Ba2SrTi3O9 (space group Amm2), -1.2% biaxial strain in the (001) plane
functional: DFT-PBEsol
cell length a: 3.888 Å
cell parameter along the b axis: 5.551 Å
lattice parameter c: 17.01 Å
density: 5.880 g/cm3
average nearest-neighbor distance ⟨d_NN⟩: 2.060 Å
minimum distance from Sr to its nearest neighbors: 2.653 Å

AsIPb2 (space group Amm2)
functional: rev-vdW-DF2
cell length a: 4.575 Å
cell parameter along the b axis: 4.485 Å
lattice parameter c: 12.86 Å
density: 7.758 g/cm3
average nearest-neighbor distance ⟨d_NN⟩: 2.960 Å
minimum distance from Pb to its nearest neighbors: 2.693 Å